Calculated properties

| crystal | system | functional | remark | d(Al_ads–Rh_surf), shortest [angstrom] | shortest Al_ads–Al_surf distance [angstrom] | d(H_ads–Rh_surf), shortest [angstrom] | Al–C bond length in the adsorbate [angstrom] | C–H bond length in the adsorbate [angstrom] | Al–H bond length in the adsorbate [angstrom] |
|---|---|---|---|---|---|---|---|---|---|
| AlH(CH3) adsorbed on Al/Rh-terminated RhAl(110) precovered with 11.9 F per nm² | 1.01 nm² cell | rev-vdW-DF2 | the surface itself rearranges; an adsorbed state may be short-lived; the layer has a lower arrangement that the search missed; may include a further rebuilding of the surface | 2.94 | 3.06 | 1.65 | 1.93 | 1.10 | 1.89 |